Ni<sub>8</sub>Pd<sub>3</sub>As<sub>4</sub> [Fm-3m]; r2SCAN, from the optical spectrum; Drude plasma frequency: 1.19 eV